AM05 predicts that ordered Hf0.6Zr0.4N (space group C2/m) (-3% strain along the [100] axis, no transverse cell relaxation) has a theoretical electronic band gap of 0.0 eV.

GGA-PBEsol gives La2PdNiGa4 (space group Amm2) (+1% uniaxial strain along [010], other dimensions held) a theoretical electronic band gap of 0.0 eV.

r²SCAN gives ordered IrGe0.25Si0.75 (space group Pm) (keeping the Pt4GeSi3 lattice) a theoretical electronic band gap of 0.0 eV.

GGA-PBE gives WTeO6 (space group Pmmn) a theoretical electronic band gap of 0.0 eV.